Calculated properties

crystal  case  method  remark  As 3d binding energy shift with respect to the pristine bulk [eV]
cubic GaAs  B dopant on an As site, charge 0, atom: As with 4 Ga at 2.40 to 2.49 Å, 4.4 Å from the defect  HSE06 ΔSCF on r²SCAN geometries  such values missed their lab check; one k-point can split like atoms by about 0.3 eV  0.21